Simulation summary

At the LAK on r2SCAN geometries level, an O atom (bonded to 2 In and 2 Zn; 3.65 Å from the defect) at interstitial H (charge +1; as a hydroxyl; nearest metals Ga at 2.5 Å, In at 2.7 Å, Zn at 3.0 Å, In at 3.2 Å and Ga at 3.6 Å) in a-InGaZnO4 cooled at a rate of 270 × 10¹² K/s (remark: such values missed their lab check; a learned potential made the glass; the sign means little, as η is near 1) shows an oxygen-17 quadrupolar coupling C_Q of 1.70 MHz.